Computed values

Calculations on Mo3WO8 (Pm-3m) with PBEsol+SOC (remark: doubtful: it includes the strain energy of another functional's geometry) yield a ΔH_mix relative to MoO2 (Fm-3m) and WO2 (Fm-3m) of -5.934 meV atom⁻¹.

With RPA@r2SCAN, we obtain for MoWO4 (No. 123) (remark: doubtful: the cell and its end members may not have kept one structure) a ΔH_mix relative to MoO2 (Fm-3m) and WO2 (Fm-3m) of -79.14 meV atom⁻¹.